{"formula": "(110) Nb2RuPt surface", "sg": "P4/mmm", "case": "slab thickness = 6.0 Å", "xc": "DFT-LDA", "density of states within about 0.2 eV of the Fermi level [states/eV per atom]": 1.065}
{"formula": "MgS", "case": "(001) thin film, approximately 10 Å thick, with Sn on the outermost Mg sites", "xc": "GGA-PBE", "ionization energy [eV]": 4.24}
{"formula": "ordered W0.5Mo0.5Te2", "sg": "Cm", "case": "ultrathin sheet, N = 3 layers", "xc": "rVV10", "mean distance to the nearest neighbour [Å]": 2.765, "height between the outermost atoms [Å]": 17.93, "mean spacing of the layers [Å]": 7.138}
{"formula": "FeCoMnNi", "sg": "P4mm", "xc": "CHGNet 0.3.0 (machine-learned potential)", "volume [Å³/atom]": 11.8}
{"formula": "(010) ScCu3In2O6 surface", "sg": "C2/m", "case": "slab thickness = 9.8 Å", "xc": "GGA-PBE", "calculated band gap [eV]": 0.62}
{"formula": "(11-20) Al2O3 surface", "sg": "R3m", "case": "slab thickness = 7.5 Å", "xc": "r²SCAN", "mean distance to the nearest neighbour [Å]": 1.788, "distance between the film's outermost nuclei [Å]": 7.185, "shortest distance between two atoms [Å]": 1.698}
{"formula": "NbMoSe4", "sg": "P-6m2", "case": "neutral vacancy on the niobium sublattice (V_Nb), 24-atom cell, μ_i = μ_i(pure element)", "xc": "SevenNet-l3i5 (machine-learned potential)", "remark": "doubtful: it includes the strain energy of another functional's geometry", "formation energy [eV]": 3.83}
{"formula": "bridgmanite (MgSiO3)", "sg": "Pnma", "case": "(001) facet, slab thickness = 9.5 Å", "xc": "PBE+D3(BJ)", "calculated band gap [eV]": 3.62, "expt.": "bulk MgSiO3 (enstatite, Pbca): band gap 8.8 eV (300 K, normal-incidence specular reflectance)"}
{"formula": "ordered Ta0.5Nb0.5P", "sg": "Cm", "case": "neutral vacancy on the phosphorus sublattice (V_P) (site 4 of 6), 36-site supercell", "xc": "GGA-PBEsol", "density of states within about 0.4 eV of the Fermi level [states/eV per atom]": 0.308}
{"formula": "FeSe", "case": "arsenic-for-selenium substitution (As_Se) in a sheet, As doping level: 25%", "xc": "r²SCAN", "remark": "doubtful", "work function [eV]": 4.72}
{"formula": "Cs5RbCl6", "sg": "P-3m1", "case": "sulfur-for-chlorine substitution (S_Cl) (site 3 of 3), 1 of 18 replaced", "xc": "GGA-PBE", "net spin moment of the cell [μB]": 1, "largest spin moment on one atom [μB]": 0.969}
{"formula": "Mg3Au", "sg": "P63/mmc", "case": "(0001) surface, 4.3 Å film", "xc": "DFT-LDA", "density of states within about 0.2 eV of the Fermi level [states/eV per atom]": 0.349}
{"formula": "(010) NaMnH4 surface", "sg": "Cmmm", "case": "slab thickness = 13.5 Å", "xc": "GGA-PBEsol", "surface energy [J/m2]": 0.10}
{"formula": "IrCoCdSi", "sg": "P4mm", "xc": "GGA-PBEsol", "density of states within about 0.2 eV of the Fermi level [states/eV per atom]": 0.517, "mean Fermi velocity [10⁵ m/s]": 3.972, "spin polarisation near the Fermi level [%]": -6.07, "largest spin moment on one atom [μB]": 0.202}
{"formula": "(10-10) HfZr2CN2 surface", "sg": "P-3m1", "case": "slab thickness = 11.2 Å", "xc": "r²SCAN", "remark": "doubtful: it includes the strain energy of another functional's geometry", "surface energy [J/m2]": 2.79}
{"formula": "Ca3In2As4", "sg": "Pnnm", "case": "neutral indium-on-arsenic antisite (In_As) (6-fold site), 36-site supercell", "xc": "GGA-PBEsol", "mean outward shift of the defect site's first shell of neighbours [Å]": 0.103, "largest shift of a host atom [Å]": 0.412}
{"formula": "ordered HgTe0.75S0.25", "sg": "P-43m", "xc": "r²SCAN", "volume [Å³/atom]": 33.0}
{"formula": "Ti2CSn MAX phase", "sg": "P63/mmc", "case": "germanium-for-tin substitution (Ge_Sn), (0001) biaxial strain ε_∥ = +1.6% (ordered-cell indexing), 1 of 8 sublattice sites", "xc": "GGA-PBEsol", "density of states within about 0.4 eV of the Fermi level [states/eV per atom]": 0.490}
{"formula": "rhombohedral BaTiO3", "sg": "R3m", "case": "neutral vacancy on the titanium sublattice (V_Ti), -1.6% biaxial strain in the (0001) plane, 35-atom supercell", "xc": "GGA-PBE", "net spin moment of the cell [μB]": 4, "largest spin moment on one atom [μB]": 0.369}
{"formula": "(001) monoclinic GaAlO3 surface", "sg": "C2/m", "case": "slab thickness = 11.0 Å", "xc": "DFT-LDA", "mean distance to the nearest neighbour [Å]": 1.832, "distance between the film's outermost nuclei [Å]": 9.639, "shortest distance between two atoms [Å]": 1.806}
{"formula": "In4Sn3Pb", "sg": "I-42m", "xc": "optB88-vdW", "remark": "doubtful: it includes the strain energy of another functional's geometry", "formation energy [eV/atom]": 0.07}
{"formula": "(100) TiTaGe2Si2 surface", "sg": "C2", "case": "slab thickness = 6.4 Å", "xc": "PET-OMat-S (machine-learned potential)", "surface energy [J/m2]": 1.67}
{"formula": "Al", "sg": "Fm-3m", "case": "neutral interstitial hydrogen atom (H_i), 27-site supercell", "xc": "GGA-PBE", "remark": "doubtful", "density of states within about 0.4 eV of the Fermi level [states/eV per atom]": 0.420}
{"formula": "Al5CuNi4", "sg": "C2/m", "xc": "SevenNet-0 (machine-learned potential)", "bulk modulus [GPa]": 134}